Simulation summary

PET-OMAD-S (machine-learned potential) gives L10 CuPd (remark: doubtful: the cell and its end members may not have kept one structure) an energy of mixing from Pd and Cu in the Fm-3m structure of -105.9 meV/atom.